Al7TiO12 [P1] by DFT (r2SCAN) → magnetic moment per atom 0.05 μB/atom
CoFeMnScC [Pmmm] by vdW-DF → magnetic moment per atom 0.53 μB/atom